According to r2SCAN, vacancy-mediated Ta diffusion in RuSi in Pm-3m, cubic (on Ru's site, paired with a vacancy of Ru) (remark: not checked against measurements) has an E_b(solute–vacancy), with E_b > 0 for attraction of -0.06 eV.